DFT results

Within DFT (PBEsol), chromium tantalum niobium oxide (Cr2TaNbO8) (Imm2, No. 44) is found to have a density ρ of 6.534 g/cm³, an average nearest-neighbor distance ⟨d_NN⟩ of 1.935 Å, an a-axis lattice constant of 6.568 Å, a lattice constant b of 6.577 Å, a cell length c of 5.952 Å and an average distance d_avg from Ta to the 6 nearest atoms of 1.987 Å.

The (010) surface plane of indium gallium phosphide (In2GaP3) (Imm2, No. 44) (12.1 Å thin film) was studied in rSCAN, where its valence band maximum below the vacuum level equals 5.36 eV.

Within r2SCAN meta-GGA, Ga_Sn (site 4 of 7) in tin silicide (Sn9Si7) (Cm, No. 8) (5.56% Ga substitution) is found to have an a-axis lattice constant of 8.555 Å, a lattice constant b of 8.511 Å, a cell length c of 12.14 Å, an average of the 4 shortest interatomic distances from the doping site of 2.475 Å and a relative change in volume per atom of -1.468 %.

Within DFT (PBEsol), V_O[0] (next to 1 Nb and 1 Zr) in barium zirconium niobium oxide (Ba2ZrNbO6) (P4/mmm, No. 123) (30-atom supercell, referenced to the pure elements) is found to have a defect formation energy of 6.51 eV.

AgTaS3 (Cmcm) was studied in WC, where its density of states within about 0.2 eV of the Fermi energy equals 0.038 states/eV per atom.

Within r²SCAN+D3(BJ)-ATM, In3Ga5Te2Se2S4 (P3m1) is found to have a ΔE_f of -0.60 eV/atom.

Within DFT-LDA, the (11-20) surface plane of AlAsIn2Sb2 (P3m1, No. 156) (8.9 Å thin film) is found to have a theoretical direct band gap of 0.887 eV.

Within HSEsol, a 2D sheet of BiITe (P3m1, No. 156) (2-layer-thick film) (remark: doubtful) is found to have a CBM depth below vacuum of 3.88 eV.

The (010) surface plane of fergusonite NbO4Y (C2/c, No. 15) (16.4 Å thin film) was studied in DFT (PBE), where its CBM depth below vacuum equals 3.57 eV.

Sc_Ta (8-fold site) in hexagonal Si3Ta5 (P6_3/mcm, No. 193) (1/20 substitution) was studied in DFT (PBEsol), where its substitution energy E_sub equals 0.22 eV.

Within DFT (PBEsol), the (001) surface of SrSi2 (P4132) (8.1 Å film) is found to have a surface energy γ of 0.97 J m⁻².

rhodium iridium oxide (RhIr3O8) (Cmmm, No. 65) was studied in DFT (PBEsol), where its density of states within about 0.4 eV of the Fermi energy equals 0.461 states/eV per atom.

V_Al[0] (site 1 of 4) in Al4SSe3 (P3m1, No. 156) (32-atom supercell, referenced to the pure elements) was studied in DFT-LDA (remark: doubtful: it includes the strain energy of another functional's geometry), where its defect formation energy equals 2.78 eV.

The (100) surface plane of CuS2Sb (Pnma, No. 62) (6.0 Å thin film) was studied in DFT (PBEsol), where its surface energy γ equals 0.46 J m⁻².

As substituting for Te in PbSnSTe (R3m) (1 in 7) was studied in DFT-LDA (remark: doubtful), where its substitution energy E_sub equals 0.49 eV.

Within MACE-MPA-0 (machine-learned potential), V_Hf[0] in hafnium tin oxide (HfSnO4) (P-42_1m, No. 113) (48-atom supercell, referenced to the pure elements) is found to have a defect formation energy of 16.72 eV.